Simulation summary

With MACE-MPA-0+D3(BJ) (machine-learned potential), we obtain for monoclinic As4Se5 in #11 (remark: without LO-TO splitting) a highest-frequency Γ mode without LO–TO splitting of 232 cm^-1.

Calculations on Ba4N2HCl in R-3m with r2SCAN yield a static εr of 54.8.

Calculations on rhombohedral AlH6Rh in #166 with PBEsol (remark: without LO-TO splitting) yield a highest-frequency Γ mode without LO–TO splitting of 1962 cm^-1.

With PBEsol, we obtain for monoclinic AgCsKSb in #11 (-3.6% biaxial strain in the (001) plane) a volume per atom of 35.6 Å3/atom.

With r2SCAN, we obtain for FrCs3Cl4 in Cmmm a conduction-band effective mass of 0.41 m₀.

Calculations on tetragonal HfN2OTi in #107 (+1.6% biaxial strain in the (110) plane, other dimensions held) with BLYP+U yield a strain energy of 9.587 meV/atom and a mean in-plane stress σ∥ (positive = tensile) of 5.641 GPa.

Calculations on trigonal Al6As5Sb in #156 with r2SCAN (remark: without LO-TO splitting) yield a highest-frequency Γ mode without LO–TO splitting of 391 cm^-1.

Calculations on rhombohedral Cr3Hf2Mn in #166 with HISS (remark: without LO-TO splitting) yield a highest-frequency Γ mode without LO–TO splitting of 352 cm^-1.

With PBEsol, we obtain for tetragonal Mo2Si in #140 (on the lattice of Ta2Si) (remark: without LO-TO splitting) a highest-frequency Γ mode without LO–TO splitting of 409 cm^-1.

With WC, we obtain for KTlI2 in R3m a conduction-band effective mass of 0.35 m₀.

With r2SCAN, we obtain for rhombohedral AsGaSZn in #160 (+0.75% biaxial strain in the (0001) plane) a strain along the (0001) plane normal of -0.363 %.

With HSE06, we obtain for rhombohedral GeO6Y2Zn in #146 a calculated Eg (direct) of 5.324 eV.

With HSE06, we obtain for SiSn in P-6m2 (-0.8% biaxial strain in the (0001) plane) a calculated bandgap of 0.72 eV.

Calculations on monoclinic AuBi3Sn2 in #9 with PET-MAD-S 1.6 (machine-learned potential) yield a VRH shear modulus G of 10.26 GPa, a Young's modulus (Voigt–Reuss–Hill average) of 28.19 GPa, an ω_max(Γ) of the simulation cell of 153.2 cm^-1, a Poisson's ratio from the Hill-averaged bulk and shear moduli of 0.373, a longitudinal wave velocity of the polycrystalline aggregate of 2.554 km/s and a speed of sound (shear waves, polycrystal) of 1.149 km/s.

Calculations on cubic Cl6Cs2IrLi in #225 with HSE06 yield a ΔHf of -1.52 eV atom⁻¹.

Calculations on CdSnZn2Te4 in I-4 with r2SCANh yield a calculated Eg (direct) of 1.926 eV.

With PBEsol+DMFT, we obtain for monoclinic BrCoF in #11 a calculated bandgap of 4.74 eV.

With MVS, we obtain for orthorhombic BiCaClO2 in #63 (on the lattice of PbBiO2Cl) a calculated Eg (direct) of 4.428 eV.

With mBEEF, we obtain for rhombohedral AlB4N4P in #160 (remark: doubtful: it includes the strain energy of another functional's geometry) a ΔHf of -0.74 eV atom⁻¹.

With HSE06, we obtain for tetragonal AgCu2W in #123 a bulk elastic modulus of 155 GPa.

Calculations on monoclinic AsGa3InSb3 in #8 (at 3 GPa) with PET-MAD-S 1.6 (machine-learned potential) yield a lowest zone-centre optic mode frequency (negative when imaginary) of 40.18 cm^-1.

With r2SCAN+D3(BJ)-ATM, we obtain for orthorhombic Au3BaPt2 in #65 a volume per atom of 20.7 Å3/atom.

Calculations on B2 FeV (-3% biaxial strain in the (001) plane, other dimensions held) with rSCAN (remark: doubtful) yield a density of states N(E) averaged over approximately EF ± 0.2 eV of 0.916 states/eV per atom, an average electron speed at the Fermi level of 3.605 10⁵ m/s, a spin polarization near the Fermi level of 41.02 %, a maximum site-projected spin moment of 2.034 μ_B, a strain energy of 18.53 meV/atom and a mean in-plane stress σ∥ (positive = tensile) of -9.438 GPa. In experiments on unstrained FeV (Pm-3m), the ordered moment is 0.91 μB (for Fe, ordered alloy, average Fe moment).

Calculations on Cs3AuBr2 in I4/mmm (on the lattice of Cs3AuI2) with mBEEF yield a calculated Eg (direct) of 3.261 eV.